Calculated properties

cubic BN, interstitial phosphorus (Pᵢ), in the lowest form on its migration path / DFT-PBEsol (remark: a rival form or path lies close; not checked against measurements) / Ω_rel for q = +1 with E_F at the valence-band maximum 16.7 Å³ / charge-state +1 relaxation volume, Fermi level pinned to the conduction band edge 17.1 Å³
otherwise clean GaAs(001)-c(4×4)α, reaction CH3* + H* → CH4(g) (recombinative desorption) at the two atoms of one dimer (Ga-CH3 and As-H), the dimer is the middle one of its block, 1.28 nm² cell / r2SCAN+rVV10 (remark: the surface rearranged as it relaxed) / d(C–H) at the TS (bond formed) 1.55 Å / TS bond length of the Ga–C bond that is cleaved 2.14 Å / TS bond length of the As–H bond that is cleaved 1.87 Å / lower bound on the magnitude of the imaginary frequency at the transition state 1213 cm-1
(101) surface of α-cristobalite SiO₂ bearing 2.4 trimethylsiloxy and 2.4 OH groups per square nanometer, Zr atom (in a molecule with no bond to the surface; bonded to 4 N) of intact adsorbed Zr(NMe2)4, coverage 0.61 per nm² / HSE06 ΔSCF on r2SCAN+rVV10 geometries (remark: its lab check passed, but had no case like this; one of several forms of this termination; its calibration, in a metal, may not carry over; less sure for a transition metal in a compound) / Zr 3d5/2 core ionization energy (relative to the vacuum level of the surface with no adsorbate, calibrated using one experimental peak) 184.58 eV
amorphous 3:1:1 indium-gallium-zinc oxide, In atom (with a share of the trapped electrons; neighbours O at 2.15, 2.18, 2.24 and 2.26 Å; nearest metal Zn at 2.68 Å; 3.42 Å from the defect) at interstitial H (charge -1; as a hydroxyl; nearest metals In at 2.3 Å, Zn at 2.3 Å, Zn at 2.6 Å, In at 2.7 Å and In at 2.8 Å) / DFT-r2SCAN (remark: not checked against measurements; a learned potential made the glass; it may ionize in a larger cell; metals trap two of the electrons, and in HSE06 such forms are almost never as stable as charge +1; without the cell's charged background, about 0.2 eV higher per unit of positive charge; with the core hole its sign may differ) / initial-state In 1s binding energy relative to the average for indium in the defect-free film 0.24 eV / initial-state chemical shift of the In 1s XPS binding energy from the same atom's defect-free value -0.13 eV
wurtzite GaN, beryllium substituting for gallium adjacent to interstitial beryllium (Be_Ga–Beᵢ), charge +1, atom: Be with 3 N at 1.59 to 1.77 Å and 1 Be at 1.90 Å, part of the defect / DFT-r2SCAN / net Bader charge on Be in the ground state 1.68 e
oxygen vacancy near the a-La₂O₃/a-SiO₂ interface, 2.4 Å into the amorphous La2O3 from interface 1, total charge 0, reaction: the O vacancy + H2 → 2 H on its cations / r2SCAN+rVV10 (remark: one path at one site in one model; a doubtful saddle; no saddle lies above both ends; a lower spin state wasn't relaxed; not checked against measurements) / activation energy of the reverse reaction 1.59 eV
monoclinic HfO₂ [P2₁/c], tungsten substituting for hafnium adjacent to yttrium substituting for hafnium (W_Hf–Y_Hf), charge -1, spin 1, about C1 symmetry, nucleus: Hf with 7 O at 2.00 to 2.29 Å, 3.4 Å from the atom with the most spin / DFT-HSE06 (remark: hardly checked against measurements for such a metal; the isotropic part lacks core polarization) / ¹⁷⁷Hf A-tensor eigenvalue of smallest magnitude 3.76 MHz / ¹⁷⁷Hf principal hyperfine coupling constant (middle by magnitude) 4.23 MHz / hafnium-177 hyperfine interaction tensor eigenvalue farthest from zero 5.21 MHz
surface reaction cyclo[CCHCH(O)CHCH](ads) → cyclo[CCCHCH(O)CH](ads) + H(ads) on Ir(100) / rev-vdW-DF2 / transition-state C–H bond length for the bond being broken 1.57 Å / ν‡ (magnitude of the imaginary frequency, fixed slab) 868 cm-1 / q_Bader(ads) at the TS -0.85 e / ΔZPE‡ (forward) -0.13 eV